DFT results

* GaBNP, sheet: hybrid DFT (HSE06) ionization energy 5.89 eV
* monoclinic ordered Mg0.25Cd0.75S0.25Se0.75(0 1 0) (Cm), 4.2-Å-thick slab: hybrid DFT (HSE06) ionization energy 6.66 eV
* CdZn2S3 (P31m), (10-10) surface, 17.5 Å film: DFT (r2SCAN) ionization energy 6.17 eV
* orthorhombic CdMg2S2Se(1 0 0) (Cmc21), 12.3-Å-thick slab: HISS ionization energy 7.17 eV
* SnBiSbTe4, sheet: DFT-PBEsol ionization energy 4.96 eV
* trigonal SiBiTe3 (P-31m), two-dimensional structure, layer count 1: r²SCAN+rVV10 ionization energy 5.52 eV
* pyrite-type zinc peroxide(0 0 1), 9.8-Å-thick slab: DFT-PBEsol ionization energy 5.26 eV
* monoclinic ordered Cd0.6Hg0.4S0.4Te0.6(0 1 0) (Cm), 8.8-Å-thick slab: DFT-PBEsol ionization energy 5.37 eV
* In4GaAs5 (I-4), (100) surface, 14.2 Å film: DFT (r2SCAN) ionization energy 4.80 eV
* tetragonal ordered Sr0.5Ca0.5CrO4(1 0 0) (I-4m2), 7.4-Å-thick slab: DFT (r2SCAN) ionization energy 7.61 eV
* trigonal cobalt(III) chloride (P-31m), two-dimensional structure, layer count 3: rVV10 ionization energy 6.70 eV
* monoclinic AuKCl2(1 0 0) (C2/m), 8.1-Å-thick slab: DFT (r2SCAN) ionization energy 6.68 eV
* K2GeF6 (Fm-3m), (110) surface, 11.6 Å film: GAM ionization energy 8.49 eV
* LuYO4, (010) film, about 7 Å thick (on the ordered crystal's own axes): TM ionization energy 4.23 eV
* cubic IrFr3F6(1 1 0) (Fm-3m), 13.6-Å-thick slab: hybrid DFT (HSE06) (remark: doubtful: the cells may differ in a second way, such as a distortion that only some of them made, so their differences needn't come from the stated change) ionization energy 4.44 eV
* tetragonal TaCs3O4(1 0 0) (I-42m), 6.1-Å-thick slab: DFT (r2SCAN) ionization energy 4.01 eV